{"formula": "Mg6NiAg2", "sg": "P-62m", "xc": "r²SCAN", "ε_1 at 633 nm": -16, "imaginary part of the dielectric function at 633 nm": 19}
{"formula": "In12Cu7Ca2", "sg": "P-3, #147", "xc": "r²SCAN", "n(Cu 3d) per atom summed over filled states": 9.7, "occupied Cu 3d band center relative to the Fermi level [eV]": -3.34, "n(In 5s) per atom summed over filled states": 1.2, "occupied In 5s band center relative to the Fermi level [eV]": -5.59, "n(In 5p) per atom summed over filled states": 2.3, "occupied In 5p band center relative to the Fermi level [eV]": -3.35}
{"formula": "GaAu2Sr5", "sg": "I4/mcm, #140", "xc": "r²SCAN", "theoretical electronic band gap E_g with SOC included [eV]": 0.00}
{"formula": "Cs2NiCrSe4", "sg": "C2/c", "xc": "r2SCAN+rVV10", "theoretical electronic band gap [eV]": 0.42}
{"formula": "C12H13CsO9", "sg": "P-1", "xc": "HSE", "theoretical minimum vertical gap between the valence and conduction bands [eV]": 5.61, "theoretical electronic band gap E_g with SOC included [eV]": 5.57}
{"formula": "TiLaGe", "sg": "P4/nmm, #129", "xc": "r²SCAN", "V/N [A^3/atom]": 23.9}
{"formula": "Y8Pt3Te4S", "sg": "R-3m", "xc": "r2SCAN+rVV10", "average Bader volume of Y [Å3]": 16.0, "average Bader volume of Pt [Å3]": 35.5, "average Bader volume of Te [Å3]": 40.1, "average Bader volume of S [Å3]": 29.4}
{"formula": "Mn5Si", "sg": "Cmmm, #65", "xc": "r²SCAN", "net magnetization [μ_B/atom]": 0.35}
{"formula": "KHgMnBr6", "sg": "P-31c", "xc": "r2SCAN+U+rVV10", "DOS(E_F) [per eV per atom]": 0.65}
{"formula": "Zn11MgLa", "sg": "C2/m, #12", "xc": "r²SCAN", "formation energy from the elements [eV atom⁻¹]": -0.19}
{"formula": "Pt3PdSc4", "sg": "P4/mmm, #123", "xc": "r²SCAN", "first-neighbor distance r(Sc–Pt) [Å]": 2.84, "first-neighbor distance r(Sc–Pd) [Å]": 2.85}
{"formula": "ZnRh9Ti2", "sg": "P4/mmm, #123", "xc": "r²SCAN", "resistivity–mean free path product along the worst axis [×10⁻¹⁶ Ω m²]": 10.6}
{"formula": "Zn2CaAs2", "sg": "P-3m1, #164", "xc": "r²SCAN", "electron mass m* in the basal (ab) plane [m₀]": 0.13, "m_e* along c [m₀]": 3.7}
{"formula": "Zn7Au4Mg3", "sg": "C2/m, #12", "xc": "r²SCAN", "unscreened Drude ħω_p [eV]": 6.15, "minimum principal-axis bare plasma energy ħω_p,min [eV]": 5.24, "first (lowest) plasmon energy [eV]": 12.31, "plasmonic FOM (−Re ε/Im ε) at 633 nm": 0.80, "solar absorptivity of the opaque material [%]": 25, "visible transmittance T_vis at a film thickness of 10 nm [%]": 19}
{"formula": "Ru2MnCr", "sg": "Amm2, #38", "xc": "r²SCAN", "size of the Mn NMR quadrupolar coupling C_Q [MHz]": 23.8, "highest-frequency Mn NQR line [MHz]": 7.15}
{"formula": "TiPbLiF6", "sg": "Cc, #9", "xc": "r2SCAN+U", "E above hull [meV atom⁻¹]": 9, "crystal density [g/cm^3]": 4.92, "formation energy with SOC [eV atom⁻¹]": -3.159}